DFT results

## hexagonal tungsten carbide (WC) in P-6m2, hexagonal, WC-type structure, under a constant hydrostatic pressure of 4 GPa, in tension along [0001], other stresses relaxed, stress and strain counted from the hydrostatic state
r²SCAN results
remark: past the first instability in r2SCAN
σ_true (tension, ε = 15%): 96.3 GPa
σ_true (tension, ε = 17.5%): 104.4 GPa
σ_true (tension, ε = 20%): 110.0 GPa
σ_true (tension, ε = 22.5%): 113.3 GPa
σ_true (tension, ε = 25%): 114.9 GPa
σ_true (tension, ε = 27.5%): 115.5 GPa

## molybdenum (Mo) in Im-3m, cubic, periodically ordered alloy containing 1 Cr_Mo per 16 Mo lattice sites, neutral Mo15Cr cell of symmetry Pm-3m, in tension along [100], other stresses relaxed
GGA-PBEsol results
σ_true (tension, ε = 1%): 4.08 GPa
σ_true (tension, ε = 2.5%): 9.67 GPa
σ_true (tension, ε = 5%): 17.5 GPa
σ_true (tension, ε = 7.5%): 23.7 GPa
σ_true (tension, ε = 10%): 28.0 GPa
σ_true (tension, ε = 11.8%): 28.9 GPa

## Ge3N4 in P63/m, β-Si3N4-type structure, in tension along [10-10], other stresses relaxed
r²SCAN results
σ_true (tension, ε = 1%): 2.03 GPa
σ_true (tension, ε = 2.5%): 5.74 GPa
σ_true (tension, ε = 5%): 11.9 GPa
σ_true (tension, ε = 7.5%): 17.9 GPa
σ_true (tension, ε = 10%): 23.8 GPa
σ_true (tension, ε = 12.5%): 29.4 GPa

## cubic niobium mononitride (NbN) in Fm-3m, cubic, under a constant hydrostatic pressure of 8 GPa, in tension along [111], other stresses relaxed, stress and strain counted from the hydrostatic state
RPBE results
remark: in r2SCAN the structure is unstable, or nearly so, even before it's strained
σ_true (tension, ε = 60%): 96.0 GPa

## hexagonal hafnium diboride (HfB2) in P6/mmm, hexagonal, AlB2-type structure, in tension along [10-10], other stresses relaxed
GGA-PBEsol results
σ_true (tension, ε = 1%): 5.67 GPa
σ_true (tension, ε = 2.5%): 13.5 GPa
σ_true (tension, ε = 5%): 24.6 GPa
σ_true (tension, ε = 7.5%): 32.3 GPa
σ_true (tension, ε = 10%): 36.6 GPa
σ_true (tension, ε = 12.5%): 38.0 GPa

## VAl3 in I4/mmm, D022 structure, in tension along [100], other stresses relaxed
r²SCAN results
remark: run without spin, though a magnetic state lies lower at the highest stress; past the first instability in r2SCAN
σ_true (tension, ε = 13.8%): 21.6 GPa
σ_true (tension, ε = 15%): 22.0 GPa
σ_true (tension, ε = 15.6%): 21.8 GPa
σ_true (tension, ε = 16.2%): 19.1 GPa
σ_true (tension, ε = 17.5%): -0.05 GPa

## tetragonal tantalum trialuminide (TaAl3) in I4/mmm, tetragonal, D022 structure, in uniaxial strain normal to (001), lateral lattice held
GGA-PBEsol results
remark: past the first instability in r2SCAN
σ_true (tension, ε = 18%): 29.4 GPa
σ_true (tension, ε = 21%): 30.5 GPa
σ_true (tension, ε = 24%): 31.0 GPa
σ_true (tension, ε = 27%): 30.8 GPa
σ_true (tension, ε = 30%): 30.1 GPa

## tetragonal niobium trialuminide (NbAl3) in I4/mmm, tetragonal, D022 structure, in uniaxial strain normal to (100), lateral lattice held
r²SCAN results
σ_true (tension, ε = 1.2%): 3.13 GPa
σ_true (tension, ε = 3%): 7.49 GPa
σ_true (tension, ε = 6%): 13.9 GPa
σ_true (tension, ε = 9%): 19.4 GPa
σ_true (tension, ε = 12%): 23.9 GPa
σ_true (tension, ε = 15%): 27.4 GPa